Computed values

Q: What does DFT-r2SCAN give for 193Ir Mössbauer spectroscopy of Ti3Ir2Ge3 [P-62m]?
A: The Ir Mössbauer isomer shift with respect to iridium metal is 0.53 mm/s.

Task: estimate the DFT-r2SCAN result for NiMnPdS4 [Imma].
Answer: total magnetic moment per atom 0.34 Bohr magnetons per atom